Simulation summary

HSEsol predicts that the HgBa2Sb2(100) surface (No. 36) (7.3 Å film) has a calculated band gap of 1.05 eV.
HSE06 hybrid DFT predicts that AuCrSe4 (No. 10) has a calculated largest spacing between adjacent energy levels near the Fermi level of 0.575 eV, a calculated gap between the highest occupied and lowest unoccupied levels of 0.575 eV and a highest spin magnetic moment among all atomic sites of 3.097 μB.
DFT (PBEsol) gives the (010) surface of Sr2IrAuIn4 (Amm2) (11.2 Å film) a vacuum work function of 3.58 eV.
r2SCAN meta-GGA predicts that Fe6V7 (No. 166) (remark: doubtful) has a density of electronic states g(E) within roughly 0.4 eV on either side of the Fermi level of 0.929 states/eV per atom, a spin polarisation of the electronic states near the Fermi level of 8.56 %, a Voigt–Reuss–Hill shear modulus of 96.05 GPa, a polycrystalline Young's modulus (Hill) of 244.7 GPa, a c11 of 353.5 GPa and a c12 of 127.0 GPa.
DD-r2SCANH predicts that a neutral vacancy on the iodine sublattice in RbGeBr2I (No. 11) (30-atom cell) (remark: doubtful) has a calculated largest spacing between adjacent energy levels near the Fermi level of 2.664 eV.
rVV10 predicts that a two-dimensional structure of MoWSSe3 (No. 26) (1 layer) has a cleavage energy of 0.46 J/m^2.
DFT (PBEsol) predicts that the ytterbium(III) fluoride(010) surface (No. 62) (6.8 Å film) (remark: 4f levels left out) has a CBM depth below vacuum of 2.36 eV.
HSE06 hybrid DFT predicts that palladium on the platinum site (next to 8 Pt and 4 Y) in Pt6MnY (No. 123) (1 in 24) has a density of electronic states g(E) within roughly 0.4 eV on either side of the Fermi level of 0.486 states/eV per atom, a spin polarisation of the electronic states near the Fermi level of -3.36 %, a total spin moment per cell of 23.52 μB and a highest spin magnetic moment among all atomic sites of 4.398 μB.
DFT (PBEsol) predicts that Bi4Hf4Cd3Mg (No. 38) has an average volume per atom of 23.9 Å^3/atom.
r2SCAN+rVV10 predicts that a two-dimensional structure of cobalt monoselenide (No. 166) (4 layers) has a cleavage energy of 0.41 J/m^2.
HSE06 hybrid DFT gives a neutral vacancy on the barium sublattice in Au6PdBa2Si (No. 166) (30-atom cell, from the pure elements) (remark: doubtful: it includes the strain energy of another functional's geometry) a formation energy of 3.02 eV.
WC predicts that Bi2Ba4S (No. 12) has a directionally averaged hole effective mass (harmonic mean) of 0.155 m₀.
TM predicts that the (100) surface of SrPt2GaGe (P4/nmm) (6.5 Å film) (remark: doubtful) has a density of electronic states g(E) within roughly 0.2 eV on either side of the Fermi level of 0.423 states/eV per atom.
HSE06 hybrid DFT predicts that a neutral vacancy on the platinum sublattice in Pt4YCa3 (No. 139) (32-atom cell) (remark: doubtful) has a density of electronic states g(E) within roughly 0.4 eV on either side of the Fermi level of 0.290 states/eV per atom.
HSE06 hybrid DFT gives the (100) surface of PdAgO2 (C2/m) (11.5 Å film) a calculated minimum vertical band gap of 1.621 eV.
r2SCAN meta-GGA predicts that RhMn3Nb2 (No. 194) has a unit-cell edge length a of 4.746 Å and a c of 8.301 Å.
PET-MAD-S 1.6 (machine-learned potential) gives fluorine on the sulfur site in niobium(II) sulfide (No. 156) (1 in 18) a substitution energy of 0.19 eV.
SG4 gives cadmium on the silver site in AgPt2Sc (No. 139) (1 in 8) a density of electronic states g(E) within roughly 0.4 eV on either side of the Fermi level of 0.360 states/eV per atom.
r2SCAN meta-GGA gives the Sc2PBi(11-20) surface (No. 194) (3.8 Å film) a mean nearest-neighbour distance of 2.639 Å, a distance between the top and bottom atomic planes of the slab of 3.176 Å and a shortest interatomic contact of 2.542 Å.
DFT (PBEsol) predicts that a slab model of the (0001) surface of In3Au2 (about 13 Å thick, with Pd for the outermost In) has a vacuum work function of 4.72 eV.
PET-MAD-S 1.6 (machine-learned potential) gives Ga2Au2CaSr (No. 164) a wavenumber of the lowest-lying optical phonon at the Brillouin zone centre (negative if imaginary) of 54.51 cm^-1.
HSE06 hybrid DFT gives the AgAu(0001) surface (No. 164) (9.5 Å film) a calculated band gap of 0.00 eV.
DFT (PBEsol) gives the Zn4PdPt(100) surface (No. 12) (16.2 Å film) a surface energy of 1.12 J/m^2.
BEEF-vdW gives MgBrAt (No. 12) a calculated largest spacing between adjacent energy levels near the Fermi level of 2.751 eV and a calculated gap between the highest occupied and lowest unoccupied levels of 2.751 eV.